Crystal	Symmetry	Functional	Remark	ΔEf [eV atom⁻¹]
Ta₂W₃Nb	Cmm2	RPBE	doubtful: it includes the strain energy of another functional's geometry	0.01
Si₄SSe₇	C2	SevenNet-l3i5 (machine-learned potential)	-	-0.46